First-principles data

compound & symmetry & case & method & remark & result \\
\hline
SnSi4C2Ge3 & No. 8 & neutral antisite C on the Si sublattice (C_Si) (next to 1 C), 30-atom cell, from the pure elements & HSE06 & doubtful: it includes the strain energy of another functional's geometry & formation energy 1.97 eV \\
SnPd4Sc2Mg & No. 166 & - & r2SCAN & - & unit-cell parameter a 4.583 Å; lattice parameter c 22.62 Å \\
Sb4TeSe3Br4 & P3m1 & - & HSE06+D3 & - & calculated band-gap energy 1.41 eV \\
MoHfN2 & No. 149 & In substitutional on Mo (In_Mo) (site 3 of 3), 1 in 9 & HSE06 & - & density of electronic states g(E) within roughly 0.4 eV on either side of the Fermi level 0.250 states/eV per atom \\
LuLiS2 & No. 166 & - & HSE06 & - & arithmetic mean of the Voigt and Reuss shear moduli 33.33 GPa; Young's modulus (Voigt–Reuss–Hill average) 82.63 GPa; elastic modulus C11 127.3 GPa; elastic modulus C12 32.21 GPa; elastic modulus C13 21.67 GPa; elastic modulus C33 83.00 GPa \\
Rh2B & No. 62 & (0 1 0) slab, 5.7 Å film & vdW-DF-cx & - & density of electronic states g(E) within roughly 0.2 eV on either side of the Fermi level 1.120 states/eV per atom \\
In2Ba3As4 & No. 12 & (1 1 0) slab, 12.5 Å film & HISS+SOC & doubtful: it includes the strain energy of another functional's geometry & surface energy per unit area 0.45 J/m² \\
MoCu6O8 & No. 200 & N substitutional on O (N_O), 1 in 16 & r2SCAN & - & largest atomic spin magnetic moment 1.357 μ_B \\
Fe5Co3B4 & Cm & Ni substituting for Fe (site 4 of 5), 1 in 15 & PBEsol & - & density of electronic states g(E) within roughly 0.4 eV on either side of the Fermi level 0.841 states/eV per atom; spin polarization ratio near the Fermi energy -26.29 %; M_tot per cell 33.83 μ_B; largest atomic spin magnetic moment 2.007 μ_B \\
PdPtMg2 & No. 65 & Au substitutional on Pt (Au_Pt), 25% Au & BEEF-vdW & - & density of electronic states g(E) within roughly 0.4 eV on either side of the Fermi level 0.289 states/eV per atom \\
rock-salt scandium nitride & - & Ti substitutional on Sc (Ti_Sc), 1 in 16 & r2SCAN & - & ΔE_sub 0.37 eV \\
LaGa3 & P63/mmc & neutral La vacancy, 24-atom cell & HSE06 & - & density of electronic states g(E) within roughly 0.4 eV on either side of the Fermi level 0.342 states/eV per atom \\